Calculated properties

crystal & symmetry & case & theory & remark & result \\
\hline
Si-I & - & gold-sulfur pair (Au$_{\mathrm{Si}}$–S$_{\mathrm{Si}}$), charge +1, spin 1, about C3v symmetry, nucleus: Si with 4 Si at 2.35 to 2.36 Å, 5.9 Å from the atom with the most spin, mean of 3 alike & HSE06 & the ground state is unsure; the isotropic part lacks core polarization & ²⁹Si HFC A$_{xx}$ (principal value of smallest magnitude) -4.33 MHz; ²⁹Si principal hyperfine coupling constant (intermediate in magnitude) -4.46 MHz; ²⁹Si HF tensor principal value A$_{ii}$ (largest in magnitude) -8.53 MHz \\
SiGe (F-43m) with O on 1.56% of the Ge sites (3.7×10²⁰ cm⁻³) & - & ordered alloy, periodic array of neutral dopants, at the undoped r2SCAN lattice, site symmetry mm2, no spin-orbit coupling & TASK on r2SCAN geometries & not checked against measurements & L-valley energy relative to the conduction band minimum in the undoped host 0.541 eV; change in L-valley energy upon doping, measured from the conduction band edge 0.071 eV \\
an extra Sr atom in porous organosilicate glass (SiCOH) with two methyl groups to three Si & - & mean over cells' lowest sites & HSE06 on r2SCAN geometries & not checked against measurements; the glass is a bond-switching model & (2+/0) charge transition level above the VBM 4.41 eV \\
wurtzite AlN & P63mc & Ca on Al's site next to a vacancy of N, net spin 1 μB at charge +1 and 0 μB at charge 0 & HSE06 & such values missed their lab check & energy released on relaxing charge state +1 from the equilibrium geometry of charge state 0 to its own 1.16 eV; Huang–Rhys factor S for relaxation in charge state +1 from the geometry of charge state 0 38; effective phonon energy ħΩ in charge state +1, along the +1/0 configuration coordinate 26 meV; energy released on relaxing charge state 0 from the equilibrium geometry of charge state +1 to its own 1.33 eV; Huang–Rhys factor S for relaxation in charge state 0 from the geometry of charge state +1 34; effective phonon energy ħΩ in charge state 0, along the +1/0 configuration coordinate 35 meV \\
gaseous Mg(EtCp)F & - & name: (ethylcyclopentadienyl)fluoromagnesium & B2GP-PLYP-D3(BJ)//ωB97X-D3(BJ) & not checked against measurements & IP_vert 8.78 eV; adiabatic ionization energy 8.40 eV; EA_ad 0.18 eV; vertical detachment energy of the anion 0.92 eV \\
HfSiO$_4$ & I4$_1$/amd, No. 141 & lanthanum dopant on a hafnium site (La$_{\mathrm{Hf}}$), charge +1, spin 1, about C1 symmetry, nucleus: O with 1 Si at 1.65 Å and 2 Hf at 2.16 to 2.29 Å, 2.26 Å from the atom with the most spin & HSE06 & the defect's images may have set the spin's place & smallest-magnitude principal value of the ¹⁷O hyperfine tensor -0.22 MHz; oxygen-17 hyperfine interaction tensor eigenvalue with the middle absolute value 0.41 MHz; ¹⁷O principal hyperfine coupling constant (largest in magnitude) -78.5 MHz; A$_{iso}$^core(¹⁷O) 22.1 MHz \\
low quartz (SiO$_2$) & - & aluminum-tin pair (Al$_{\mathrm{Si}}$–Sn$_{\mathrm{Si}}$), charge 0, spin 1/2, about C1 symmetry, nucleus: Si with 4 O at 1.59 to 1.62 Å, 3.34 Å from the atom with the most spin & DD-PBE0 on HSE06 geometries & HSE06, which gave the structure, may spread the hole too far & ∫(ρ↑ − ρ↓) dV over the atom's Voronoi cell -0.001 electrons \\
titanium carbide TiC & Fm$\bar{3}$m, No. 225 & vacancy-mediated migration of lanthanum, on the Ti sublattice, in a pair with one Ti vacancy & PBEsol on r2SCAN geometries & not checked against measurements; a lower path may be missing; activation energies built on it missed their lab check & activation energy for migration in three dimensions 5.35 eV \\
Si–O bond cleavage in SiF$_3$-OSiH$_3$ (a cluster model of SiO$_2$) by H$_3$PO$_4$ in aqueous solution & - & 1 M etchant, 2 more waters treated explicitly, associative channel & ωB97M-V/SMD//B3LYP-D4 & this method missed its lab check & ΔE$_{elec}$ of the reactant complex vs. separated reactants -27.5 kJ/mol; TS1 electronic energy relative to the free reactants (Si-O bond forms) -32.2 kJ/mol; ΔE$_{elec}$ of the first intermediate (adduct) vs. separated reactants -45.0 kJ/mol; second-transition-state electronic energy ΔE measured from the isolated reactants (Si–O bond making) -17.8 kJ/mol; ΔE$_{elec}$ of INT2 (adduct) vs. separated reactants -49.0 kJ/mol; TS3 electronic energy (H transfer, vs. free reactants) -41.2 kJ/mol \\
nitrogen-doped ZnTe (F-43m) with a dopant concentration of 5.6×10²⁰ atoms/cm³ (3.12% of the tellurium replaced) & - & periodically repeated neutral impurity, at the pure host's r2SCAN+rVV10 lattice constants, SOC not included & TASK on r2SCAN geometries & not checked against measurements & M$_{rms}$·V$_{cell}$ for dopant scattering of holes (q = 0.52 Å⁻¹, states 0.21 eV from E$_v$) 67 eV Å³ \\
SiO$_2$/4H-SiC (polar faces) & - & added N atom (bonded to 2 H at 1.01 Å and 1 C at 1.47 Å; 0.7 Å into the amorphous SiO2 from the interface at the C face (000-1) of 4H-SiC) at a C dangling bond (backed by three Si) with added NH2 (charge 0; 0.6 Å into the amorphous SiO2 from the interface at the C face (000-1) of 4H-SiC) in a stack & HSE06 ΔSCF & atoms' shifts narrowly missed their lab check; one small model of the interface & N 1s core-electron binding energy (CEBE) from the 4H-SiC VBM, with one-line calibration to experiment 396.56 eV \\
fluorinated (001)-oriented m-HfO$_2$ slab with 7.6 bridge-bonded F atoms per nm² & - & O atom (in C5HF6O2; bonded to C, and to Hf of the surface; one of 2 alike) of reacted hexafluoroacetylacetone (enol) (split into C5HF6O2 (on Hf) and H (on O)), surface concentration Γ = 0.95 nm⁻² & PBEsol ΔSCF on r2SCAN+rVV10 geometries & its lab check passed, but had no case like this; one of several forms of this termination; the surface is metastable, as it has a lower form; other products may be lower & BE(O 1s) relative to E$_{vac}$ of the surface prior to adsorption (single-line experimental calibration) 537.87 eV; O 1s chemical shift referenced to the substrate's own O 1s line 1.35 eV \\
monoclinic ZrO$_2$ & - & carbon-carbon pair (C$_{\mathrm{O}}$–C$_{\mathrm{O}}$), charge 0, on the O site with 4 Zr at 2.15 to 2.27 Å and the O site with 3 Zr at 2.05 to 2.16 Å, atom: C with 1 C at 1.37 Å and 4 Zr at 2.16 to 2.52 Å, part of the defect & r²SCAN & - & ground-state Bader charge of C -1.12 e \\
gas-phase reaction Ru(C2H5)Cp(CO)2 + Si(NH2)(OSiH3)3 → Ru(NH2)Cp(CO)2 + Si(OSiH3)3(CH2CH3) & - & second reactant: a molecular model of an amino group on oxide; surface modeled: silicon oxynitride & ωB97X-D3(BJ) & - & length of the first reactant's ruthenium–carbon bond undergoing reaction 2.13 angstrom; Ru-C Mayer BO (reacting bond, reactant 1) 0.91; q$_{Hirshfeld}$(Ru) in the first reactant 0.33 e; length of the reacting Si–N bond in the second reactant 1.70 angstrom; Si-N Mayer BO (reacting bond, reactant 2) 1.31; Hirshfeld charge q(Si) at the reaction centre of the second reactant 0.58 e \\
bare RuAl(110) & - & C atom (in C14H17Ru; bonded to H, 2 C and Ru; one of 4 alike) of reacted Ru(EtCp)2 (split into C14H17Ru (on Al and Ru) and H (on Ru)), coverage 1.00 per nm² & RPBE ΔSCF on r2SCAN+rVV10 geometries & not checked against measurements; other products may be lower & core-level C 1s binding-energy shift (relative to C bonded to H, 2 C and Ru in gaseous Ru(EtCp)2, a weighted mean over 8 such atoms, after adding the adsorbate-free surface's work function) -1.04 eV \\
wurtzite GaN & - & arsenic-lithium pair (As$_{\mathrm{N}}$–Li$_{\mathrm{Ga}}$), spin-1/2 center with charge +1 and roughly C1 symmetry & PBEsol on HSE06 geometries & a lower, rearranged state exists & sum of As atomic spin populations 0.34 electrons; sum of Ga atomic spin populations 0.16 electrons; sum of Li atomic spin populations 0.01 electrons; sum of N atomic spin populations 0.49 electrons \\
step NH$_2$* → NH* + H* on Si-precovered CsCl-type RuSi(110) (Ru/Si termination, 14.4 Si nm⁻²) & - & 0.97 nm² of surface per periodic cell & r2SCAN+rVV10//rev-vdW-DF2 & the same calculation in rev-vdW-DF2 missed its lab check on clean surfaces' barriers & TS energy shift, covered minus clean surface, gas-referenced -0.76 eV \\
clean Ir(111) & - & ordered monolayer of the thiol C12H10S (R-SH → RS* + ½ H2, R = biphenyl-4-yl), surface density 3.93 molecules per nm², 2 in each cell & rev-vdW-DF2 & - & number of adsorbate–surface bonds averaged over the molecules 3 per molecule; average S–Ir bond length (molecule–surface) 2.54 angstrom \\
reaction Hf(N(CH3)2)4(NH2)* + H* → Hf(N(CH3)2)3(NH2)* + HN(CH3)2* on Hf/N-terminated HfN(100) & - & - & optB88-vdW//rev-vdW-DF2 & this method puts whole depositions too far uphill & ΔE of reaction with adsorbates at infinite separation 0.19 eV \\
zinc-blende GaP & - & tin dopant on a phosphorus site (Sn$_{\mathrm{P}}$), charge 0, spin 1/2, about C1 symmetry, nucleus: Sn with 4 Ga at 2.52 to 2.66 Å, part of the defect and with the most spin & PBEsol on HSE06 geometries & the isotropic part lacks core polarization & ¹¹⁹Sn isotropic hyperfine parameter 49.5 MHz; anisotropic part (A∥ − a)/2 of the ¹¹⁹Sn hyperfine interaction -246 MHz \\
B1 MgO & - & gallium dopant on a magnesium site (Ga$_{\mathrm{Mg}}$), N↑ − N↓ equivalent to 1 μB at q = 0 and 0 μB at q = -1 & HISS + one-dimensional multiphonon theory with HSE06 coupling & one charge is never the lowest (negative U); near or past the s-wave limit, so it only shows fast capture; such values missed their lab check badly, and real capture can be far faster & direct multiphonon-emission cross section for conduction-band electron capture at 300 K, q = 0 2.2e-13 cm² \\
orthorhombic Sb$_2$Se$_3$ & - & tin dopant on an antimony site (Sn$_{\mathrm{Sb}}$), at the 4c position, 5 × Se at ⟨d⟩ = 2.84 Å & HSE06 & not checked against measurements & (1+/1-) charge transition level above the VBM 0.50 eV; (1+/1-) charge transition level below the CBM 0.94 eV \\
Mo-for-W substitution at the (211) twin boundary in C11b WSi$_2$ & - & W substitutional site, 1.6 Å off the boundary plane, 1 solute/0.85 nm² & r²SCAN & not checked against measurements & ΔE$_{seg}$ from a substitutional site in bulk WSi$_2$ (negative = attractive) 0.01 eV \\
SrF2 & Fm-3m & cleavage on the (211) plane, fluorite-type structure, cut between atomic planes 1.18 Å apart, with Sr and F outermost on both sides & r²SCAN & - & traction at a rigid opening displacement of 1.05 Å 10.7 GPa; traction at a rigid opening displacement of 1.4 Å 8.57 GPa; traction at a rigid opening displacement of 1.9 Å 5.84 GPa; traction at a rigid opening displacement of 2.6 Å 3.19 GPa; traction at a rigid opening displacement of 3.6 Å 1.35 GPa \\
In_Nb in a-Ni$_{60}$Nb$_{40}$ & - & averaged over the different sites & r²SCAN & not checked against measurements; a learned potential made the glass; only 2 sites gave a value; sites were chosen for an easy hop of the host's atom & binding energy of the solute–V_Nb pair at neighbouring sites (positive = bound) 0.06 eV; E$_m$ (hop into adjacent Nb vacancy) 0.40 eV \\
α-quartz GeO$_2$ & - & silicon-yttrium pair (Si$_{\mathrm{Ge}}$–Y$_{\mathrm{Ge}}$), charge 0, spin 1/2, about C1 symmetry, nucleus: Y with 6 O at 2.04 to 3.06 Å, part of the defect, 2.48 Å from the atom with the most spin & r2SCAN on HSE06 geometries & a lower, rearranged state exists; the isotropic part lacks core polarization & isotropic HFCC of ⁸⁹Y 5.47 MHz; anisotropic ⁸⁹Y hyperfine parameter b (A∥ = a + 2b) 0.11 MHz \\
C-type Y$_2$O$_3$ & - & cobalt dopant on an yttrium site (Co$_{\mathrm{Y}}$), 6-fold O-coordinated Y site, mean distance 2.28 Å, total magnetic moment 3 μB for q = +1 and 4 μB for q = 0, metastable configuration for q = +1 & r²SCAN & the same atoms are lower as another defect; this method missed its lab check & (1+/0) charge transition level above the VBM 0.64 eV; (1+/0) charge transition level below the CBM 4.03 eV \\
added fluorine atom in amorphous Al$_{60}$Ti$_{40}$ & - & average over simulation cells, without tunneling correction & r2SCAN + harmonic transition-state theory & not checked against measurements; the chain of hops may not join up in DFT; for H in metallic glasses such barriers are mostly above the measured ones; a learned potential made the glass; may be off by several orders of magnitude & log₁₀ D (D in m²/s) at 25 °C -32.3; log₁₀ D (D in m²/s) at 100 °C -27.1; log₁₀ D (D in m²/s) at 400 °C -17.8 \\
ScF$_3$(100), fivefold site & - & reaction Sc* + 3 F* + 2 SiI4(g) → Sc vacancy + ScFI2(g) + 2 SiFI3(g) at a top Sc atom (originally bonded to 5 F), simulation cell with a 1.62 nm² cross-section parallel to the surface & RPBE//r2SCAN+rVV10 & r2SCAN+rVV10 missed its lab check on which materials etch; includes a rearrangement of the surface; the vacancy's form may be peculiar to r2SCAN+rVV10 & overall reaction energy per removed atom 4.14 eV \\
otherwise clean InN(10$\bar{1}$0) surface & - & reaction Ga(CH3)3(g) + NH2* → NH(Ga(CH3)2)* + CH4(g) (exchange with a surface group; the two bonds swap partners) at a surface In atom, H bonded to a neighbouring N, A = 1.61 nm² per cell & transition-state theory on r2SCAN+rVV10 & not checked against measurements; a barrierless path may exist; a higher saddle may lie on the way; a lower path may exist; the surface rearranged as it relaxed & log10 of the reaction rate per free site in s⁻¹ from the gas at 1 Torr and 550 °C -1.5; log10 of the reaction rate per free site in s⁻¹ from the gas at 1 Torr and 700 °C -1.1; log₁₀ of the first-order rate constant for reaction from the adsorbed state, in s⁻¹, at 400 °C -3.0; log₁₀ of the first-order rate constant for reaction from the adsorbed state, in s⁻¹, at 550 °C 0.1; log₁₀ of the first-order rate constant for reaction from the adsorbed state, in s⁻¹, at 700 °C 2.3 \\
Ta(NMe2)5 adsorbed on hydroxylated wurtzite ZnO(10-10), with 3.0 terminal OH, 3.0 bridging OH and 3.0 H2O per nm² & - & not dissociated, surface concentration 0.75E14 cm-2 & r2SCAN+rVV10 & the gap nearly closes, so it's sensitive to the cell and method; at best metastable, as a reacted form is lower in r2SCAN+rVV10 & shortest bond from adsorbate Ta to surface O 2.38 angstrom; shortest hydrogen bond donated by surface O-H groups, H···N distance 1.76 angstrom; largest change in Ta–N bond distance upon adsorption 0.097 angstrom; largest change in C–N bond distance upon adsorption 0.013 angstrom \\
substitutional Ga on the Si site near the interface of Si$_3$N$_4$ on the polar faces of Al$_{0.25}$Ga$_{0.75}$N & - & 3.7 Å into the amorphous Si3N4 from interface 2, the N face, (000-1), of Al0.25Ga0.75N against Si3N4, at a site bonded to 4 N & TASK & one site in one model; shallow levels aren't counted & equilibrium defect charge state across the full band gap of Al$_{0.25}$Ga$_{0.75}$N -1 e \\